Q: What does PBE give for Ni3Ag3Sn2 [Pm]?
A: The average distance from the Ag site to its 12 nearest neighbors is 2.885 Å.

Q: What does PBE give for AlAg [C2/m]?
A: The average distance from the Ag site to its 12 nearest neighbors is 2.892 Å.